HSE06 predicts that Mn on Ge's site in rutile GeO2 (P42/mnm) (charge 0, spin 3/2, about D2h symmetry, nucleus: Ge with 6 O at 1.87 to 1.91 Å, 2.87 Å from the atom with the most spin, mean of 2 alike) (remark: the isotropic part lacks core polarization) has an isotropic hyperfine coupling A_iso of the ⁷³Ge nucleus of -5.54 MHz and an anisotropic ⁷³Ge hyperfine coupling constant b (A∥ = a + 2b) of -0.25 MHz.